First-principles data

We ran GGA-PBE on Heusler Co2MnTi and found that its D(E) averaged from about 0.2 eV below to about 0.2 eV above E_F is 0.487 states/eV per atom, its mean Fermi speed is 2.996 10⁵ m/s, its spin polarization around the Fermi energy is 59.72 % and its maximum local spin moment is 3.114 Bohr magnetons.
When a free-standing 2D crystal of HfZrS2Se2 is calculated with WC, the VBM depth below vacuum is 5.97 eV.
We ran GGA-PBEsol on LiBGeO4 (I-4) (biaxially strained by +1.2% in the (001) plane) and found that its lowest ω_opt(Γ) (< 0 if imaginary) is 229.6 cm^-1.
When MnCuPd2 (Pmmm) is calculated with GGA-PBE (remark: not the ground state), the ρ_calc is 9.590 g cm⁻³, the mean nearest-neighbour (NN) spacing is 2.660 Å, the lattice parameter a is 2.940 Å, the cell length b is 3.397 Å, the unit cell dimension c is 5.745 Å and the mean distance between the copper site and the 12 closest atoms is 2.738 Å.